We ran r²SCAN on Mg₂O₄Zr (Pbam) and found that its volume is 11.4 Å^3/atom.
We ran a search for surface states (r2SCAN+rVV10) on La2S3 (Pnma) and found that its calculated band gap narrowing due to unoccupied surface states is 0.00 eV, its calculated extent of occupied surface states into the band gap is 0.00 eV and its calculated energy range of the band gap covered by surface states is 0.00 eV.
When BrClSr (F4̄3m) is calculated with r²SCAN, the bulk elastic modulus is 34 GPa.
We ran r²SCAN on In₅Ni₂Sc₄ (Pbam) and found that its formation energy from the elements is -0.52 eV atom⁻¹.
When Al₇Cu₂₄Ge (Imm2) is calculated with r²SCAN, the bulk elastic modulus is 151 GPa.
When NiAs-type AlP is calculated with r²SCAN, the ρ_calc is 3.01 g cm⁻³, the energy above the lowest-energy combination of other phases is 309 meV per atom, the E_coh is 3.92 eV atom⁻¹ and the total DOS at the Fermi energy is 0.10 per eV per atom. As measured, AlP (F-43m) has a cohesive energy of 198 kcal/mol. As measured, AlP (zincblende, F-43m) has a density of 2.42 g/cm³ (298 K).
When the (010) In₂PrRh surface (Cmcm) is calculated with r²SCAN, the workfunction is 3.15 eV.
We ran HSE06 with spin-orbit coupling on BeTe₂Zn (P4̄m2) and found that its HSE06 k-linear spin-splitting coefficient at the CBM is 0.19 eV Å, its relative weight of the Rashba component in the HSE06 conduction-band-edge spin texture is 0.00 %, its fraction of the CBM spin texture along a single axis (HSE06) is 50 %, its overall weight of one spin axis in the CB-edge spin texture with the HSE06 hybrid functional is 50 %, its HSE06 VBM valley splitting is 0.000 meV and its direct–fundamental bandgap difference ΔEg in HSE06 with SOC is 0.29 eV.
When Cu₂GeMgTe₄ (I4̄2m) is calculated with r2SCAN+rVV10, the total magnetic moment per atom is 0.00 μ_B/atom.
When Cd₂FeI₆ (P3̄1m) is calculated with r2SCAN+rVV10, the bulk elastic modulus is 20 GPa.
When a neutral vacancy on the manganese sublattice in MnPt₂Si (Pnma) (manganese chemical potential at its upper limit) is calculated with r²SCAN, the E_form is 1.88 eV.
When In₃O₄ (Fd3̄m) is calculated with HSE, the calculated band gap Eg is 0.00 eV.